Computed values

crystal	symmetry	system	functional	result
monoclinic W2P3(100) slab	C2/m, No. 12	10.4 Å thick layer	EV93	density of states within about 0.2 eV of the Fermi energy 0.430 states/eV per atom
hexagonal Hf4AuZnC2	P-6m2, No. 187	-	r2SCAN	calculated band gap 0.00 eV
rhombohedral SrMgPdAg	R3m, No. 160	platinum-on-palladium substitution (Pt_Pd), 1/8 substitution	PBEsol	density of states within about 0.4 eV of the Fermi energy 0.382 states/eV per atom
γ-molybdenum monocarbide	-	silicon-on-carbon substitution (Si_C), 1/18 substitution	PBEsol	energy of substitution 2.60 eV
Au2CuIn	I-4m2	Hg substituting for In, 1 in 9	r2SCAN+SOC	density of states within about 0.4 eV of the Fermi energy 0.289 states/eV per atom
monoclinic Nb5Mo7Pt2Al2	Pm, No. 6	-	HSE12s	density of states within about 0.4 eV of the Fermi energy 0.748 states/eV per atom
orthorhombic Y3Ta6ON11	Amm2, No. 38	two dopants in close proximity	r2SCAN	density of states within about 0.4 eV of the Fermi energy 0.180 states/eV per atom; pair interaction energy E_int (negative values indicate attraction) 0.062 eV
tetragonal ZnAl2Se4 (zinc aluminum selenide)	P-42m, No. 111	gallium-on-zinc substitution (Ga_Zn), 1/8 substitution	LC-ωPBE	calculated E_gap (HOMO-LUMO) 4.647 eV; net spin magnetic moment per cell 1 Bohr magnetons; maximum spin magnetic moment on a single atom 0.297 Bohr magnetons